ZnCu$_{6}$Si (No. 187) by PBEsol => formation energy -0.1 eV/atom
SrCaRh$_{4}$Sn$_{4}$ (No. 65), [001] axis strained by +3%, remaining dimensions unchanged by TM => density of states within about 0.2 eV of the Fermi level 0.474 states/eV per atom
TiMo$_{7}$ (No. 123) by EAM (force field) => lowest optical phonon at the zone centre (negative if imaginary) 151.9 cm⁻¹
Cd$_{5}$Cu (No. 47), in the Ag$_{5}$Cu lattice by r²SCAN => density of states within about 0.2 eV of the Fermi level 0.282 states/eV per atom, Drude plasma energy (mean over directions) 9.055 eV, resistivity times mean free path, ρλ (mean over directions) 8.586 10⁻¹⁶ Ω m²
Ag2N2C2SO (Pm) by rVV10 => lattice constant a 3.625 Å, lattice constant b 6.671 Å, lattice constant c 5.757 Å, density 3.767 g/cm³, mean distance to the nearest neighbour 1.485 Å, β of the conventional cell 90.84 °
Y$_{2}$ZnAl (No. 123) by optB88-vdW => volume 23 Å³/atom
AlB2N3 (Cm) by vdW-DF-cx => volume 9 Å³/atom
ZrMo$_{3}$CN (No. 44) by SevenNet-0 (machine-learned potential) => formation energy -0.5 eV/atom